## TiF3 (Cmmm, no. 65)
r2SCAN+U results
average Bader charge of Ti: 2.26 e
average Bader charge of F: -0.75 e

## Yb2CuGe6 (C2/m, no. 12)
DFT (r2SCAN) results
average Bader charge of Yb: 1.42 e
average Bader charge of Cu: -0.24 e
average Bader charge of Ge: -0.43 e